near-interface O dangling bond backed by a single Si, SiO2 on Si0.5Ge0.5(001) strained to Si, 5.3 Å into the amorphous SiO2 from interface 1, total charge 0, reaction: O-H + H′2 → O-H′ + HH′
functional: HSE
remark: one path at one site in one model; this method missed its lab check
energy of the transition state relative to the neutral passivated site alone and H2 in the gas: 2.97 eV